Simulation summary

## Ti4TaV3C4 (R3m), neutral missing C atom (Va_C) (next to 3 Ti and 3 V), 24-atom cell
HISS results
remark: doubtful: the average over energy may be far from the value at the Fermi level itself, and can even change the other way
mean density of states in a window of roughly ±0.4 eV centred on EF: 0.476 states/eV per atom

## D03 Fe3Ga, Ge at the Ga position (GeGa), 1 in 8
PBEsol results
mean density of states in a window of roughly ±0.4 eV centred on EF: 0.927 states/eV per atom
spin polarization around the Fermi energy: -29.27 %
total magnetization of the cell: 47.2 μB
maximum spin magnetic moment on a single atom: 2.465 μB

## Ba2AuIn4Ge3 (C222)
r2SCAN results
mean density of states in a window of roughly ±0.4 eV centred on EF: 0.365 states/eV per atom

## Zr3NiO (Cmcm)
EV93 results
mean density of states in a window of roughly ±0.4 eV centred on EF: 0.712 states/eV per atom

## Mg4ScSe5 (I4/mmm), Ca at the Mg position (CaMg) (site 2 of 2), 1 in 20
TM results
mean density of states in a window of roughly ±0.4 eV centred on EF: 0.223 states/eV per atom

## NaCu4S4 (P-3m1)
PBEsol results
mean density of states in a window of roughly ±0.4 eV centred on EF: 0.269 states/eV per atom

## CoAlO4 (Cmmm)
r2SCAN+rVV10 results
mean density of states in a window of roughly ±0.4 eV centred on EF: 0.309 states/eV per atom
spin polarization around the Fermi energy: -91.08 %
maximum spin magnetic moment on a single atom: 0.899 μB

## Ti4ZnAl11 (P4mm), Cd at the Al position (CdAl) (site 4 of 7), 9.09% Cd
rSCAN results
mean density of states in a window of roughly ±0.4 eV centred on EF: 0.387 states/eV per atom

## Zr5Pb3 (P63/mcm), neutral missing Pb atom (VPb), 32-atom cell
PBEsol results
mean density of states in a window of roughly ±0.4 eV centred on EF: 0.809 states/eV per atom

## MgZr5In6 (P-1), neutral Zr vacancy (next to 8 In, 1 Mg and 3 Zr), 24-atom cell
r2SCAN results
mean density of states in a window of roughly ±0.4 eV centred on EF: 0.529 states/eV per atom

## MgAu5As (P4/mmm)
mBEEF results
mean density of states in a window of roughly ±0.4 eV centred on EF: 0.356 states/eV per atom

## Hf4GeC2S (P-6m2), neutral Hf interstitial, 32-atom cell
PBEsol results
mean density of states in a window of roughly ±0.4 eV centred on EF: 0.344 states/eV per atom

## ordered In0.5Ga0.5 (Cmmm)
LDA results
mean density of states in a window of roughly ±0.4 eV centred on EF: 0.423 states/eV per atom

## Ga4AlBN4Sb2 (Cm)
PBEsol results
mean density of states in a window of roughly ±0.4 eV centred on EF: 0.227 states/eV per atom

## MgPt6Al (P4/mmm), neutral missing Pt atom (VPt) (next to 4 Mg and 8 Pt), 32-atom cell
PBEsol results
mean density of states in a window of roughly ±0.4 eV centred on EF: 0.696 states/eV per atom

## La3Pt3Ge (P-1), neutral missing Ge atom (VGe), 28-atom cell
PBEsol results
mean density of states in a window of roughly ±0.4 eV centred on EF: 0.732 states/eV per atom

## Cr (Pm-3n), substitutional Mg atom (MgCr) (12-fold site), 3.12% Mg
r2SCAN+rVV10 results
mean density of states in a window of roughly ±0.4 eV centred on EF: 0.796 states/eV per atom

## CrPt5As (P4/mmm), neutral missing Pt atom (VPt) (12-fold site), 28-atom cell
optB88-vdW results
mean density of states in a window of roughly ±0.4 eV centred on EF: 0.781 states/eV per atom
spin polarization around the Fermi energy: 61.55 %
total magnetization of the cell: 12.3 μB
maximum spin magnetic moment on a single atom: 2.855 μB

## CrV2WN4 (P-6m2), neutral W-on-Cr antisite defect (W_Cr), 32-atom cell
HSE06 results
mean density of states in a window of roughly ±0.4 eV centred on EF: 0.384 states/eV per atom

## Nb2B3 (Cmcm), Ni at the Nb position (NiNb) (12-fold site), 12.5% Ni
PBEsol results
mean density of states in a window of roughly ±0.4 eV centred on EF: 0.293 states/eV per atom

## CaInB2O6 (R-3), C substituting for B, 1 in 8
HSE06 results
mean density of states in a window of roughly ±0.4 eV centred on EF: 0.300 states/eV per atom

## ZrNbW4 (F-43m), neutral missing Zr atom (VZr), 24-atom cell
MS-PBEl results
mean density of states in a window of roughly ±0.4 eV centred on EF: 0.562 states/eV per atom

## Ti2Sn (P63/mmc), Pd at the Sn position (PdSn), 1 in 12
HSE06 results
mean density of states in a window of roughly ±0.4 eV centred on EF: 0.569 states/eV per atom

## Ca2BiS (R-3m)
HSE06 results
mean density of states in a window of roughly ±0.4 eV centred on EF: 0.248 states/eV per atom